Computed values

In experiments on TaN (ε, hexagonal, P-62m) at ambient pressure, the band gap is 0 eV (a metal, no gap). HSE06 gives TaN (P6_3/mmc) (pressurized to 1.5 GPa) a calculated band gap of 0.0 eV. HSE06 predicts that K2ZrTiO6 (Cm) has a calculated band gap of 3.9 eV. evGW@r2SCAN predicts that Au2HPSe4 (P1) has a calculated band gap of 2.8 eV. In experiments on unstrained SiC (3C, F-43m), the band gap is 2.2 eV (bulk). GFN1-xTB (tight binding) predicts that 3C-SiC (biaxially strained by +1% in the (111) plane) has a calculated band gap of 1.9 eV. HSE06 gives SnLu2Te (I-42d) (using the In2SnTe cell parameters) a calculated band gap of 0.7 eV. vdW-DF-cx gives MgCu4Sn (F-43m) a calculated band gap of 0.0 eV. HSE06 predicts that Ga2Co3Ni3 (Pmmm) (biaxially strained by +1.2% in the (001) plane) (remark: doubtful: it relaxed to a cell whose proportions differ from the given one's by over 8%) has a calculated band gap of 0.0 eV. PBEsol+DMFT gives Ti2HfO6 (C2/m) a calculated band gap of 4.3 eV. PBEsol+DMFT predicts that RuCo2Si2 (R3m) has a calculated band gap of 0.0 eV. mBEEF gives Al7Co2Mn2 (C2/m) a calculated band gap of 0.0 eV. r2SCAN+D3(BJ)-ATM+SOC gives Pt2TaSe3Te3 (Cm) a calculated band gap of 0.0 eV. Measurements on unstrained ZnS (zinc-blende, F-43m) find a band gap of 3.67 eV (298 K, direct, optical absorption). r2SCAN predicts that 10H-ZnS (+0.75% [11-20]/[1-100] shear strain) has a calculated band gap of 2.7 eV. As measured, S (Fddd) at ambient pressure has a band gap of 2.65 eV (direct). DSH predicts that rhombohedral S (pressurized to 2 GPa) has a calculated band gap of 3.5 eV. HSEsol gives Be2Mg3Se2Te3 (R3m) (on the lattice of Be2Cd3Se2Te3) a calculated band gap of 2.1 eV. r2SCAN predicts that TaMnCoAl (F-43m) (+1.6% biaxial strain in the (110) plane) has a calculated band gap of 0.3 eV. WC predicts that RuNb3 (Cmcm) (biaxially strained by +3% in the (001) plane) has a calculated band gap of 0.0 eV.